{"compound": "HfN", "space_group": "No. 225", "system": "Ni diffusion by exchange with a vacancy, substitutional on the Hf site, paired with a Hf vacancy, chemical potentials limited by the elemental phases or spontaneous vacancy formation, competing compounds neglected", "method": "r²SCAN", "remark": "this method missed its lab check; diffusion in real samples may be far faster", "activation energy of diffusion with equilibrium vacancies (Hf-rich) [eV]": 3.79, "activation energy of diffusion with equilibrium vacancies (N-rich) [eV]": 2.91}
{"compound": "RuAl", "space_group": "Pm-3m", "system": "Au migration by the vacancy mechanism, on Ru's site, paired with a vacancy of Ru, rich limits set by the pure elements or spontaneous vacancies, ignoring other compounds", "method": "r²SCAN", "remark": "this method missed its lab check; an upper bound; diffusion in real samples may be far faster", "activation energy of diffusion with equilibrium vacancies (Ru-rich) [eV]": 3.95, "activation energy of diffusion with equilibrium vacancies (Al-rich) [eV]": 2.52}
{"compound": "Hf", "space_group": "P63/mmc", "system": "Hf migration by the vacancy mechanism, self-diffusion", "method": "PBEsol on r2SCAN geometries", "activation energy of diffusion with equilibrium vacancies [eV]": 3.27}
{"compound": "NTa", "space_group": "No. 187", "system": "Cu diffusion by exchange with a vacancy, substitutional on the Ta site, paired with a Ta vacancy, chemical potentials limited by the elemental phases or spontaneous vacancy formation, competing compounds neglected", "method": "r²SCAN", "remark": "this method missed its lab check; diffusion in real samples may be far faster", "activation energy of diffusion with equilibrium vacancies (Ta-rich) [eV]": 5.91, "activation energy of diffusion with equilibrium vacancies (N-rich) [eV]": 3.26}
{"compound": "TiSi2", "space_group": "Fddd", "system": "Li migration by the vacancy mechanism, on Si's site, paired with a vacancy of Si, axes a < b < c, rich limits set by the pure elements or spontaneous vacancies, ignoring other compounds", "method": "r²SCAN", "remark": "this method missed its lab check; diffusion in real samples may be far faster", "activation energy of diffusion with equilibrium vacancies (Ti-rich) [eV]": 2.30, "activation energy of diffusion with equilibrium vacancies (Si-rich) [eV]": 3.09}
{"compound": "B2Ti", "space_group": "No. 191", "system": "Ru diffusion by exchange with a vacancy, substitutional on the Ti site, paired with a Ti vacancy, chemical potentials limited by the elemental phases or spontaneous vacancy formation, competing compounds neglected", "method": "r²SCAN", "remark": "this method missed its lab check; may not be converged with the cell's size; diffusion in real samples may be far faster", "activation energy of diffusion with equilibrium vacancies (Ti-rich) [eV]": 10.16, "activation energy of diffusion with equilibrium vacancies (B-rich) [eV]": 6.79}
{"compound": "MoC", "space_group": "P-6m2", "system": "Al migration by the vacancy mechanism, on Mo's site, paired with a vacancy of Mo, rich limits set by the pure elements or spontaneous vacancies, ignoring other compounds", "method": "RPBE on r2SCAN geometries", "remark": "the same calculation in r2SCAN missed its lab check; diffusion in real samples may be far faster", "activation energy of diffusion with equilibrium vacancies (Mo-rich) [eV]": 7.69, "activation energy of diffusion with equilibrium vacancies (C-rich) [eV]": 7.32}
{"compound": "TiAl3", "space_group": "I4/mmm", "system": "Cu migration by the vacancy mechanism, on Al's site, paired with a vacancy of Al, rich limits set by the pure elements or spontaneous vacancies, ignoring other compounds", "method": "RPBE on r2SCAN geometries", "remark": "the same calculation in r2SCAN missed its lab check; diffusion in real samples may be far faster", "activation energy of diffusion with equilibrium vacancies (Ti-rich) [eV]": 2.76, "activation energy of diffusion with equilibrium vacancies (Al-rich) [eV]": 3.28}